Q: What does HISS give for Br on O's site in monoclinic HfO2 (P21/c) (on the O site with 3 Hf neighbours at a mean 2.08 Å, net spin 0 μB at charge +5 and 1 μB at charge +4) (remark: it has rearranged away from the named sites; a lower electronic state was found; one charge is never the lowest (negative U); an unsure charge correction; the host also self-traps holes; such barriers missed their lab check, and real ones can be far lower)?
A: The classical activation energy for hole capture at charge +4, from the CC diagram is 0.34 eV and the Eb (Marcus), hole capture, q = +4 is 0.27 eV.